Computed values

We ran r2SCAN meta-GGA on Ca$_{2}$IrCu$_{2}$ in C2/c and found that its field gradient Vzz (Ir) is -14.7 ×10²¹ V/m² and its field gradient's asymmetry (Ir) is 0.07.

When CrRh$_{5}$Zn$_{2}$ in I4/mmm is calculated with r²SCAN with spin–orbit coupling, the orbital moments (spins along c, Cr) is 0.014 μB and the orbital moments (spins along a, Cr) is 0.016 μB.